Compound  Space group  Case  Functional  Mean density of states in a window of roughly ±0.4 eV centred on E_F [states/eV per atom]
WGeSi  Cm  As substituting for Si (next to 5 Ge and 5 W), 1 in 12  r2SCAN  0.176